Simulation summary

* reaction Mo(NH2)(Cp)* + H* → Mo(NH2)* + CpH* on Mo/N-terminated β-Mo2N(001): harmonic transition-state theory on rev-vdW-DF2 (remark: this method missed its lab check on barriers; only an estimate, as no saddle converged) log10 of the forward rate constant in s⁻¹ (200 °C, per site at unit coverages) -12.2, log10 of the forward rate constant in s⁻¹ (300 °C, per site at unit coverages) -7.9, log10 of the forward rate constant in s⁻¹ (400 °C, per site at unit coverages) -4.8, log10 of the backward rate constant in s⁻¹ (300 °C, per site at unit coverages) 0.4
* amorphous oxide of In and Ga in the atomic ratio 1:1, H atom (of a hydroxyl; nearest O at 0.975 and 1.88 Å; its O has In at 2.18 Å (which has 6 O), In at 2.24 Å (6 O), In at 2.61 Å (5 O)) at interstitial H (charge -1; as a hydroxyl; nearest metals In at 2.4 Å, In at 2.5 Å, Ga at 2.8 Å, In at 2.9 Å and In at 3.0 Å): LAK on r2SCAN geometries (remark: such values missed their lab check, which had only other elements; a learned potential made the glass; it may ionize in a larger cell; metals trap two of the electrons, and in HSE06 such forms are almost never as stable as charge +1; includes a lasting rearrangement of the glass) quadrupole coupling C_Q of ²H 0.266 MHz, field-gradient asymmetry η 0.10
* gas-phase dissociative ionization e⁻ + SnMe2F2 → SnMeF2 + CH3⁺ + 2 e⁻: B2GP-PLYP-D3(BJ)//ωB97X-D3(BJ) (remark: not checked against measurements) thermochemical threshold energy at 0 K 12.66 eV
* 3C-silicon carbide, P(Si)-V(C) pair, in its lowest form at each charge: DFT (r2SCAN) (remark: not checked against measurements) lowest principal value of the elastic dipole (positive if it expands the crystal) (charge 0) -18.3 eV, middle principal value of the elastic dipole (positive if it expands the crystal) (charge 0) -1.6 eV, highest principal value of the elastic dipole (positive if it expands the crystal) (charge 0) 12.1 eV
* a shorted capacitor of wurtzite AlN (0001) between B-ended TiB2(0001) electrodes, 8 cation planes thick, AlB2-type TiB2 strained to fit the film, abrupt single-domain model: PBEsol in Quantum ESPRESSO on r2SCAN+rVV10 geometries (remark: not checked against measurements) out-of-plane electric field in the film (negative if it opposes the polarization) 6.8 MV/cm
* O vacancy in the interface region of SiO₂ on Si(001), model 2, 2.5 Å into the amorphous SiO2 from interface 1, at a site bonded to 2 Si: hybrid DFT (HSE06) (remark: one site in one model; one charge is only metastable; this method missed its lab check) mass-weighted displacement ΔQ between the charge states (+2/+1) 3.7 amu^½ Å
* clean AlN(10-10), intact adsorbed NF3, coverage 1.08 per nm²: r2SCAN on r2SCAN+rVV10 geometries (remark: at best metastable, as a reacted form is lower) shift of the vacuum level by the adsorbate (relative to the adsorbate-free surface) -0.38 eV
* wurtzite-type ZnO with sodium substituted on 4.17% and scandium on 4.17% of the cation sites, stress-free, one quasi-random Zn44Na2Sc2O48 cell, uniform polarization reversal through the layered hexagonal structure: DFT-LDA (remark: the same calculation in r2SCAN+rVV10 missed its lab check; real films switch at far lower fields) intrinsic coercive field from the path's steepest slope (forward) 15.2 MV/cm, intrinsic coercive field from the path's steepest slope (backward) 14.3 MV/cm
* H_fcc/Ru(0001) at θ_H = 1, Hf atom (in C11H24HfN3, which has no bond to the surface; bonded to 3 N and 5 C) of reacted HfCp(NMe2)3 (turned into C11H24HfN3 (with H from the slab, with no bond to the surface)), coverage 0.99 per nm²: PBEsol ΔSCF on r2SCAN+rVV10 geometries (remark: not checked against measurements; other products may be lower; the hole is probably overscreened in this small cell; a charge-transfer final state, so the main line may lie higher; less sure for a transition metal in a compound) core-level Hf 4f7/2 binding-energy shift (relative to Hf bonded to 3 N and 5 C in gaseous HfCp(NMe2)3, after adding the adsorbate-free surface's work function) 1.09 eV
* Pca2_1 HfO₂ (101) slab in vacuum (8 cation layers), polar axis c, at -3% biaxial strain, with 1 × (OH⁻ added on the positive face and H⁺ added on the negative face) per 34 Å² cell: r2SCAN+rVV10 (remark: not checked against measurements; sensitive to the arrangement of H; the k-mesh can miss a band edge) ionisation energy (polarization's positive face) 6.12 eV, ionisation energy (polarization's negative face) 6.04 eV, electron affinity (polarization's positive face) 1.85 eV, electron affinity (polarization's negative face) 1.77 eV, computed band gap (counting any surface states) 4.27 eV
* amorphous oxide of In and Zn in the atomic ratio 1:5, O atom (bonded to 3 In and 1 Zn; 2.95 Å from the defect) at interstitial H (charge -1; as a hydroxyl; nearest metals Zn at 2.4 Å, Zn at 2.5 Å, Zn at 2.5 Å, Zn at 2.5 Å and Zn at 2.6 Å): HSE06 on r2SCAN geometries (remark: such values missed their lab check; a learned potential made the glass; it may ionize in a larger cell; metals trap two of the electrons, and in HSE06 such forms are almost never as stable as charge +1) quadrupole coupling C_Q of ¹⁷O 3.46 MHz
* SiHI* → SiH* + I* on the Si-terminated (10-11) surface of hexagonal MoSi₂: optB88-vdW//rev-vdW-DF2 (remark: the same calculation in rev-vdW-DF2 missed its lab check; the surface itself rearranges) activation barrier from the adsorbed reactant 0.38 eV
* amorphous indium gallium zinc oxide with an atomic ratio of In:Ga:Zn = 2:1:2, Zn atom (bonded to 4 O; 4.00 Å from the defect) at an O vacancy holding one H (charge +1; as H on metal; the missing O was bonded to 1 In, 1 Ga and 1 Zn; nearest metals Ga at 1.8 Å, Zn at 1.9 Å, In at 2.2 Å, In at 3.5 Å and Ga at 3.5 Å): DFT (r2SCAN) (remark: not checked against measurements; a learned potential made the glass; without the cell's charged background, about 0.2 eV higher per unit of positive charge; with the core hole its sign may differ) initial-state Zn 1s binding-energy shift (relative to its element's mean in the defect-free film) 0.35 eV, initial-state Zn 1s binding-energy shift (relative to the same atom without the defect) 0.24 eV
* aqueous cleavage of the Si-N bond of SiF3-NHSiH3 (a cluster model of silicon nitride) by NH2OH (by its O), 3 further explicit waters, etchant at 1 mol/L, associative path: ωB97M-V/SMD//B3LYP-D4 (remark: this method missed its lab check) electronic energy of the reactant complex relative to the separated reactants -28.4 kJ/mol, electronic energy of the first intermediate relative to the separated reactants (adduct) -42.1 kJ/mol, electronic energy of the second transition state relative to the separated reactants (H transfer) -30.9 kJ/mol, electronic energy of the second intermediate relative to the separated reactants (adduct) -85.2 kJ/mol, electronic energy of the third transition state relative to the separated reactants (Si-O forms) -50.6 kJ/mol, electronic energy of the third intermediate relative to the separated reactants (adduct) -67.5 kJ/mol
* D019 AlLa₃, r2SCAN structure: LAK + Boltzmann transport with a constant mean free path (remark: the same calculation in r2SCAN missed its lab check; a component's sign depends on the scattering that is assumed) ordinary weak-field Hall coefficient at 295 K (negative if electron-like) (field along a) -0.294 ×10⁻¹⁰ m³/C, ordinary weak-field Hall coefficient at 295 K (negative if electron-like) (field along c) -2.06 ×10⁻¹⁰ m³/C, ordinary weak-field Hall coefficient at 295 K (negative if electron-like) (averaged over directions) -0.881 ×10⁻¹⁰ m³/C
* Zr substituting for Ni at the Σ5 (210)[001] symmetric tilt grain boundary in NiAl with the CsCl structure, one solute atom per 0.73 nm²: DFT (PBEsol) (remark: not checked against measurements; a lower, rearranged form isn't counted) Rice-Wang change in the work of separation per solute atom (negative if embrittling) (solute at its most stable site on either fracture surface) -1.62 eV
* InAs (F-43m) with C on 6.25% of the As sites (1.1×10²¹ cm⁻³), periodic array of neutral dopants, at the undoped r2SCAN+rVV10 lattice, no spin-orbit coupling: LAK on r2SCAN geometries (remark: not checked against measurements) Fermi level below the valence band edge 0.256 eV, Fermi level below the conduction band edge 0.661 eV
* ZnInGaO₄ (indium gallium zinc oxide) (space group R3m, rhombohedral), Zr(Ga), ordered model, charge +1, no free-carrier scattering, averaged over directions: r2SCAN + T-matrix and Boltzmann transport (remark: this method missed its lab check on dopants that give free carriers; the defect's scattering is probably a little low; the real, disordered material conducts heat much less well) threshold defect concentration (lowering the lattice thermal conductivity at 300 K by 10%) 2.2e+20 cm⁻³
* Pt-Ga compound Pt₃Ga (space group P4/mbm, tetragonal), r2SCAN structure: r2SCAN with spin–orbit coupling mean Fermi velocity 3.36 ×10⁵ m/s
* InP (indium(III) phosphide) (space group F-43m, cubic), under a constant hydrostatic tension of 2 GPa, in shear on (111) along [11-2], other stresses relaxed, stress and strain counted from the hydrostatic state: DFT (r2SCAN) strain normal to the plane (at 42% shear strain) -2.2 %, strain normal to the plane (at 45.5% shear strain) -2.7 %, strain normal to the plane (at 49% shear strain) -3.2 %
* interstitial-type H defect near the boundary of non-crystalline HfO₂ on non-crystalline InGa₃Zn₂O₈, 3.8 Å into the amorphous HfO2 from interface 2, bonded to 1 O at charge +1, bonded to 3 Hf at charge -1, Fermi level at the VBM of amorphous InGa3Zn2O8, against H2 molecules: hybrid DFT (HSE06) (remark: one site in one model; includes a wider rearrangement of the stack; not checked against measurements) formation energy (charge -1) 4.26 eV
* amorphous SiOCN with 11 at.% H (Si₄₀O₄₀N₁₈C₁₀H₁₄ model), reaction Si-C + H2 → Si-H + H-C of one molecule with one Si-C bond, at one 1.83 Å bond picked as typical, with the attacked Si bonded to 1 O, 1 N and 2 C, and the leaving C to 4 Si at angles of 105°, 107° and 117° to the bond, with the molecule beside it, before it reacts: r2SCAN+rVV10 (remark: the glass is a bond-switching model) distance from the attacked Si to the leaving C 1.84 Å, distance from the attacked Si to the molecule's attacking H 4.35 Å, distance from the molecule's attacking H to the transferred H 0.75 Å, distance from the leaving C to the transferred H 5.52 Å
* amorphous indium gallium zinc oxide with an atomic ratio of In:Ga:Zn = 2:1:1, Ga atom (with a share of the trapped electrons; neighbours O at 1.84, 1.89 and 1.95 Å; nearest metal Zn at 2.37 Å; 2.61 Å from the defect) at an O vacancy holding one H (charge -1; as H on metal; the missing O was bonded to 3 In and 1 Ga; nearest metals In at 1.8 Å, In at 2.4 Å, Ga at 2.6 Å, In at 3.5 Å and In at 3.6 Å): DFT (r2SCAN) (remark: not checked against measurements; a learned potential made the glass; it may ionize in a larger cell; metals trap two of the electrons, and in HSE06 such forms are almost never as stable as charge +1; includes a lasting rearrangement of the glass; without the cell's charged background, about 0.2 eV higher per unit of positive charge; with the core hole its sign may differ) initial-state Ga 1s binding-energy shift (relative to its element's mean in the defect-free film) -0.57 eV, initial-state Ga 1s binding-energy shift (relative to the same atom without the defect) -0.35 eV
* gas-phase dissociation SiCl2(NMe3) → SiCl(NMe3) + Cl: CCSD(T)//ωB97X-D3(BJ) (remark: not checked against measurements) bond dissociation energy at 0 K 4.42 eV